{"formula": "Mo((CH3)3CN)2(N(CH3)2)2 adsorbed on Mo(110) precovered with 3.4 N(CH3)2 per nm²", "case": "1.75 nm² surface supercell", "xc": "optB88-vdW//rev-vdW-DF2", "remark": "a rough estimate, and no saddle", "adlayer penetration energy, referenced to the gas-phase molecule [eV]": 0.11}
{"formula": "gas-phase ion-pair formation e⁻ + YMe2 → YMe⁺ + CH3⁻ + e⁻", "xc": "CCSD(T)//ωB97X-D3(BJ)", "remark": "not checked against measurements", "Eth (thermochemical, 0 K) [eV]": 8.41}